Computed values

| crystal | symmetry | system | method | remark | result |
|---|---|---|---|---|---|
| Ca2NiWO6 | P21/c | Pt substituting for Ni, 1 in 4 | DFT-PBEsol | doubtful: the moment doesn't fit the electron count, so bands are partly filled on this k-mesh | net spin moment of the cell 4.741 μB; largest spin moment on one atom 1.465 μB |
| Nb$_{4}$VRu$_{3}$ | Cmmm, no. 65 | - | MS-PBEl | - | density of states within about 0.4 eV of the Fermi level 0.791 states/eV per atom |
| SrIr$_{2}$SnSb (100) | P4/nmm, no. 129 | 6.6 Å thick | HSE12s | - | density of states within about 0.2 eV of the Fermi level 0.449 states/eV per atom |
| Rb6TeSF2 | Fm-3m | - | PET-MAD-S 1.6+D3(BJ) (machine-learned potential) | - | shear modulus (Hill average) 13.13 GPa; Young's modulus (Hill average) 33.23 GPa; highest zone-centre vibration of the computed cell 247.6 cm⁻¹; Poisson's ratio (Hill average) 0.266; longitudinal speed of sound in a polycrystal 3.284 km/s; transverse speed of sound in a polycrystal 1.855 km/s |
| TiSnPtS$_{6}$ | R3, no. 146 | ultrathin sheet, 2L | r2SCAN+D3(BJ) | doubtful: the cells may differ in a second way, such as a distortion that only some of them made, so their differences needn't come from the stated change | computed smallest direct gap 1.249 eV |
| HgIn$_{2}$PbI$_{4}$ | C2/m, no. 12 | - | DFT (LDA) | doubtful: it includes the strain energy of another functional's geometry | formation energy -0.8 eV/atom |
| La$_{2}$NiAu$_{3}$Ge$_{4}$ | P-4m2, no. 115 | neutral germanium vacancy (site 1 of 3), supercell of 30 atoms | DFT-PBEsol | - | density of states within about 0.4 eV of the Fermi level 0.518 states/eV per atom |
| V3B2 | P4/mbm | Ag substituting for V (6-fold site), 1 in 18 | MS1 | doubtful: it includes the strain energy of another functional's geometry | substitution energy 4.5 eV |
| AuSn$_{2}$Sb (11-20) | R3m, no. 160 | 4.1 Å thick | PBEsol+D3(BJ) | - | density of states within about 0.2 eV of the Fermi level 0.465 states/eV per atom |
| Sr$_{2}$CdO$_{3}$ (11-20) | P-3m1, no. 164 | 10.6 Å thick | DFT-r2SCAN | - | surface energy 1.2 J/m2 |
| H$_{2}$Cd$_{2}$O$_{3}$ | P-3m1, no. 164 | ultrathin sheet, thickness 1 layer | G0W0+BSE | - | binding energy of the lowest direct exciton 0.887 eV; energy of the lowest bright exciton 1.711 eV |
| Zr$_{5}$Zn$_{4}$Ga | P4/mmm, no. 123 | - | DFT (LDA) | doubtful: it includes the strain energy of another functional's geometry | formation energy -0.4 eV/atom |
| W$_{2}$IrRh | - | (110) surface slab, approx. thickness 8 Å, Co instead of the outermost Rh | DFT-HSE06 | - | computed band gap 0.0 eV |
| CuMn$_{2}$Sn$_{2}$ | P2/c, no. 13 | bismuth-for-tin substitution (6-fold site), sublattice concentration 1/12 | DFT-PBEsol | - | density of states within about 0.4 eV of the Fermi level 0.616 states/eV per atom; spin polarisation near the Fermi level -5.13 %; net spin moment of the cell 26.5 μB; largest spin moment on one atom 2.536 μB |
| Ag$_{7}$Te$_{3}$Se | Cm, no. 8 | neutral silver vacancy (site 5 of 5), supercell of 33 atoms | DFT-PBEsol | - | density of states within about 0.4 eV of the Fermi level 0.402 states/eV per atom |
| YScTe | P4/nmm, no. 129 | - | DFT-PBEsol | - | lowest optical phonon at the zone centre (negative if imaginary) 84.65 cm⁻¹ |
| Au$_{4}$AgCu$_{2}$ | Pbam, no. 55 | neutral silver-on-copper antisite, supercell of 28 atoms | HSE03 | - | density of states within about 0.4 eV of the Fermi level 0.261 states/eV per atom |
| Sc3RuAg2 | P4/mmm | neutral Sc vacancy (14-fold site), 24-atom cell | DFT-HSE06 | - | density of states within about 0.4 eV of the Fermi level 0.466 states/eV per atom |
| BaLa$_{3}$S$_{4}$ | Cmmm, no. 65 | - | DFT-PBEsol | - | density of states within about 0.4 eV of the Fermi level 0.475 states/eV per atom |
| Ba$_{2}$LaRuS$_{5}$O | I4mm, no. 107 | - | DFT-HSE06 | not the ground state | net magnetic moment 0.3 μB/atom |
| Y$_{3}$AuZn$_{2}$ (10-10) | P-3m1, no. 164 | 13.0 Å thick | SevenNet-l3i5 (machine-learned potential) | - | surface energy 0.8 J/m2 |
| PtCoO$_{2}$ delafossite | - | sodium-for-cobalt substitution, sublattice concentration 1/7 | DFT (LDA) | doubtful | density of states within about 0.4 eV of the Fermi level 0.547 states/eV per atom |
| Zr$_{6}$O$_{3}$N | R3, no. 146 | - | MS1 | doubtful: it includes the strain energy of another functional's geometry | energy of mixing from Zr3O2 and Zr3N2 in the R-3c structure -10.03 meV/atom |
| RaWF$_{6}$ | R-3m, no. 166 | - | PET-MAD-S 1.6 (machine-learned potential) | - | volume 16 Å³/atom |
| Sc$_{8}$GeAs$_{5}$ | I-4, no. 82 | - | DFT-r2SCAN | - | lattice constant a 8.179 Å; lattice constant c 8.160 Å |
| AgSeO3 | - | neutral Se vacancy defect (VSe) in a sheet, 20-atom cell | DFT-r2SCAN | doubtful | work function 6.5 eV |
| HfZrPtSe$_{6}$ | Cm, no. 8 | ultrathin sheet, 2L | LAK | - | ionization energy 5.7 eV |
| Hf$_{3}$Zr$_{2}$S$_{2}$Se$_{8}$ | - | ultrathin sheet | DFT-r2SCAN | - | lattice constant a 3.764 Å; lattice constant b 32.56 Å; height between the outermost atoms 3.307 Å |
| TiCrC (11-20) | R3m, no. 160 | 5.9 Å thick | DFT-r2SCAN | - | work function 3.3 eV |
| MgNiSi (100) | P4/nmm, no. 129 | 3.8 Å thick | WC | doubtful | work function 4.0 eV |
| Pt2CuIn | P4/mmm | - | WC | - | computed band gap 0.0 eV |
| Ta$_{5}$WMo$_{4}$ (110) | P4/mmm, no. 123 | 9.0 Å thick | DFT-PBEsol | - | surface energy 3.0 J/m2 |